DFT results

## Lu7Te in Cmcm, orthorhombic
r²SCAN results
real permittivity ε′ at 633 nm: 0.37
optical dielectric constant (imaginary part, 633 nm): 18

## ZnAg2Ca4 in R-3m, rhombohedral
r²SCAN results
elastic constant C11: 44.6 GPa
elastic constant C12: 24.9 GPa
elastic constant C13: 23.5 GPa
elastic constant C33: 46.5 GPa
elastic constant C44: 14.9 GPa
elastic constant C14: 2.3 GPa

## C11H12F3NO2 in P21, monoclinic
HSE results
computed E_g (direct): 5.40 eV
computed fundamental gap including spin–orbit effects: 5.19 eV

## Bi3Ga4As in P-43m, cubic
r2SCAN+rVV10 results
average atomic basin volume of gallium from Bader analysis: 21.4 Å^3
average atomic basin volume of bismuth from Bader analysis: 38.6 Å^3
average atomic basin volume of arsenic from Bader analysis: 31.3 Å^3